compound	symmetry	case	functional	result
tetragonal NaAgCaSnS4	I-4	-	PBEsol	minimum optical phonon frequency ω_min at the Γ point (imaginary modes negative) 46.94 cm-1; relative permittivity εr (electronic contribution, averaged over directions) 5.181; isotropically averaged refractive index n(λ → ∞) 2.276; birefringence n∥ − n⊥ relative to the optic axis 0.098
Sc2OSeF2	R-3m	-	r²SCAN	minimum optical phonon frequency ω_min at the Γ point (imaginary modes negative) 84.11 cm-1; relative permittivity εr (electronic contribution, averaged over directions) 5.953; isotropically averaged refractive index n(λ → ∞) 2.440; birefringence n∥ − n⊥ relative to the optic axis -0.088
cubic SrCaAuSb	F-43m	+1.5% strain along [100], no Poisson relaxation	PBEsol	minimum optical phonon frequency ω_min at the Γ point (imaginary modes negative) 38.72 cm-1
tetragonal Nb5In	P4/mmm	+2.4% biaxial strain parallel to (001)	PET-OMat-S (machine-learned potential)	minimum optical phonon frequency ω_min at the Γ point (imaginary modes negative) 67.71 cm-1
chalcopyrite copper indium diselenide	-	-	LDA	minimum optical phonon frequency ω_min at the Γ point (imaginary modes negative) 57.99 cm-1
TiMo7	P4/mmm	-3% biaxial strain in the (001) plane	PBEsol	minimum optical phonon frequency ω_min at the Γ point (imaginary modes negative) 159.7 cm-1
orthorhombic CdHg2SSe2	Cmc2_1	-	PET-OMat-S (machine-learned potential)	minimum optical phonon frequency ω_min at the Γ point (imaginary modes negative) 23.21 cm-1; lattice thermal conductivity (κxx + κyy + κzz)/3 at 300 K 0.723 W/mK; average lattice thermal conductivity of the isotopically pure crystal at 300 K 0.725 W/mK
orthorhombic Ag2SnSTe2	Cmc2_1	-	r²SCAN	minimum optical phonon frequency ω_min at the Γ point (imaginary modes negative) 24.30 cm-1; lattice thermal conductivity (κxx + κyy + κzz)/3 at 300 K 0.713 W/mK; average lattice thermal conductivity of the isotopically pure crystal at 300 K 0.716 W/mK